Simulation summary

We ran r2SCAN meta-GGA on Cs3Sn3SrTl (#36) and found that its mean atomic volume is 47.0 Å^3/atom. We ran r2SCAN+U on Cr3F7 (Cmcm) and found that its mean atomic volume is 13.3 Å^3/atom. When Fe2AuF3 (C2) is calculated with r2SCAN+U, the calculated minimum direct energy gap is 1.88 eV. When CuNa2O2 (#71) (double counting: following, kelvin: 600) is calculated with PBEsol+DMFT at 600 K, the DMFT magnetic-ion character of the band-edge states (lesser of the two edge values, 0 if there is no gap or a broad band defines it) is 42 %. We ran PBEsol, on the structure from r2SCAN+rVV10, of the electrons alone on AgS4TaTl2 (#15) and found that its PBEsol refractive index is 2.591 and its optical birefringence from the PBEsol functional is 0.052. When ClMoS (#216) is calculated with rev-vdW-DF2, the mass per unit volume is 4.78 g/cm3 and the energy above the convex hull of competing phases is -10 meV atom⁻¹. When AsSeTh (#129) is calculated with r2SCAN+rVV10, the E_form is -1.66 eV/atom. We ran derived from diffusion Monte Carlo on cohesion (with LDA's fixed nodes, against r2SCAN) on NaCl-type MgSe and found that its DMC lowering of the cohesive energy is 0.05 eV/atom. We ran r2SCAN meta-GGA on Bi5Pr3Sc (#193) and found that its mean atomic volume is 30.2 Å^3/atom. We ran GGA-PBEsol on Ca2Fe7Ge5 (#139) and found that its E_form is -0.28 eV/atom. When cubic antiperovskite Ca3NP is calculated with r2SCAN meta-GGA, the mass per unit volume is 2.64 g/cm3, the energy above the convex hull of competing phases is 28 meV atom⁻¹ and the crystal binding energy relative to isolated atoms is 4.10 eV/atom. We ran r2SCAN meta-GGA on Ba3O8Ta2 (#166) and found that its mean atomic volume is 17.5 Å^3/atom.